Calculated properties

crystal & case & method & remark & result \\
\hline
V_O defect in a stack of a-HfO$_{2}$ sandwiched between TaN(001) electrodes, with added O at an areal density of 4.8 nm⁻² & 2.0 Å from the electrode's outer plane at interface 2, at a site bonded to 2 Hf + 1 Ta, 8.0×10¹³ per cm² & LAK & one site in one model; the defect moves or rebonds away from this site; not checked against measurements & formation energy at the metal gate Fermi level, chemical potential from O$_{2}$ molecules 4.82 eV; energy to transfer this site's O onto an already vacant N site of the electrode (negative if energetically favourable) 3.18 eV; relocation energy of oxygen from this site to the nearest interface (negative if favorable) 1.93 eV \\
extra O atom at an interstitial site in a stack of monoclinic HfO$_{2}$(010) between TiN(001) electrodes & 2.1 Å from the electrode's outer plane at interface 1, 9.4×10¹³ per cm² & HSE06 & one site in one model; the defect moves or rebonds away from this site; includes another atom's leaving its site; includes a wider rearrangement of the stack; not checked against measurements & formation energy at the metal gate Fermi level, chemical potential from O$_{2}$ molecules -5.86 eV \\
substitutional chlorine on the oxygen site in an orthorhombic Hf$_{0.5}$Zr$_{0.5}$O$_{2}$ capacitor with TiN(111) top and bottom electrodes & 1.6 Å from the electrode's outer plane at interface 1, at a site bonded to 3 Ti + 1 Zr, 6.3×10¹³ per cm² & LAK & one site in one model; the defect moves or rebonds away from this site; far spins add noise; not checked against measurements & defect formation energy, E$_{F}$ set by the metal electrode, μ from the total energies of the Cl$_{2}$ and O$_{2}$ molecules 3.77 eV \\
oxygen vacancy in a metal-insulator-metal structure with amorphous HfO$_{2}$ and W(110) electrodes & 4.1 Å from the electrode's outer plane at interface 1, in the amorphous HfO2, at a site bonded to 4 Hf, 8.8×10¹³ per cm² & HSE06 & one site in one model; includes a wider rearrangement of the stack; not checked against measurements & formation energy at the metal gate Fermi level, chemical potential from O$_{2}$ molecules 4.96 eV; energy change on transferring O from this site to an interstitial site within the gate metal (negative if favorable) 5.47 eV; relocation energy of oxygen from this site to the nearest interface (negative if favorable) 0.59 eV \\
Al on Zr's site in a stack of monoclinic ZrO2(010) between TiN(001) electrodes with 5.5 more O per nm² & 10.8 Å from the electrode's outer plane at interface 1, in the monoclinic ZrO2, at a site bonded to 7 O, 9.2×10¹³ per cm² & HSE06 & one site in one model; a hybrid's energy for a metal is a doubtful reference; not checked against measurements & formation energy at the electrode's Fermi level, against fcc Al and hcp Zr 2.79 eV \\
oxygen vacancy in a metal-insulator-metal structure with amorphous Al$_{2}$O$_{3}$ and Mo(110) electrodes & 1.1 Å from the electrode's outer plane at interface 1, at a site bonded to 1 Al + 3 Mo, 8.9×10¹³ per cm² & r2SCAN & one site in one model; not checked against measurements & formation energy at the metal gate Fermi level, chemical potential from O$_{2}$ molecules 4.21 eV; energy change on transferring O from this site to an interstitial site within the gate metal (negative if favorable) 3.45 eV; relocation energy of oxygen from this site to the nearest interface (negative if favorable) -0.31 eV \\
O vacancy in a stack of amorphous SiO$_{2}$ sandwiched between Mo(110) electrodes, with an excess of 1.8 O per nm² & 3.6 Å from the electrode's outer plane at interface 2, in the amorphous SiO2, at a site bonded to 2 Si, 8.9×10¹³ per cm² & LAK & one site in one model; includes a wider rearrangement of the stack; not checked against measurements & formation energy at the metal gate Fermi level, chemical potential from O$_{2}$ molecules 5.25 eV; energy change on transferring O from this site to an interstitial site within the gate metal (negative if favorable) 4.23 eV \\
La_Hf in the Ti$_{3}$AlC(001)/m-HfO$_{2}$(001)/Ti$_{3}$AlC(001) stack & 8.3 Å from the electrode's outer plane at interface 2, in the monoclinic HfO2, at a site bonded to 7 O, 7.5×10¹³ per cm² & LAK & one site in one model; far spins add noise; not checked against measurements & defect formation energy with E$_{F}$ fixed at the electrode's Fermi level and bulk dhcp La and hcp Hf as reservoirs 0.60 eV \\